Calculated properties

According to HISS, Mg replacing Hf next to an interstitial H atom in ordered Hf0.5Zr0.5O2 [Pc] (μ_tot(q = 0) = 1 μB, μ_tot(q = -1) = 0 μB, q = 0 in a metastable atomic configuration) (remark: one charge is never the lowest (negative U); the host also self-traps holes; such values missed their lab check) has a vertical photoionization energy for hole emission from charge state 0 of 3.06 eV.
According to HISS, Si replacing B in c-BN (overall spin moment 0 μB when the defect charge is +1, 1 μB when it is 0) (remark: one charge is never the lowest (negative U); such values missed their lab check) has an E_abs for electron photoemission to the conduction band from q = 0 (vertical) of 1.03 eV and a vertical emission energy for recombination of a valence band hole with the defect in charge state 0 of 5.62 eV.
According to HISS, C on Si's site next to interstitial F in diamond cubic Si [Fd-3m] (net spin 0 μB at charge +1 and 1 μB at charge 0) (remark: one charge is never the lowest (negative U); such values missed their lab check) has an E_abs for electron photoemission to the conduction band from q = 0 (vertical) of 0.39 eV and a vertical emission energy for recombination of a valence band hole with the defect in charge state 0 of 1.03 eV.
At the DD-r2SCAN level, an O vacancy next to an interstitial H atom in monoclinic HfO2 [P21/c] (O site in a shell of 3 Hf, mean radius 2.08 Å, charge states 0 and -1 with net moments of 1 μB and 0 μB respectively, the -1 state being metastable) (remark: one charge is never the lowest (negative U); such values missed their lab check) shows an E_abs for electron photoemission to the conduction band from q = -1 (vertical) of 2.57 eV.